Be4S3O (P-43m, #215) / PBEsol (remark: without LO-TO splitting) / highest zone-center phonon frequency: 703 cm-1
SrAg4In (F-43m, #216), in the unit cell of SrPt4In / r²SCAN-L / density of states within about 0.2 eV of the Fermi level: 0.425 states/eV per atom